clean W(110) surface, HfCl4 adsorbed on a full inhibitor layer of benzenethiol (bound by PhSH → C6H5* + S* + ½ H2; 2.0 per nm²), 1.48 nm² slab cell, gas phase at 10 Pa | transition-state theory on r2SCAN+rVV10 (remark: not checked against measurements; with estimated vibrations) | log10 θ_mol,eq (fractional, non-reactive) at 250 °C -2.1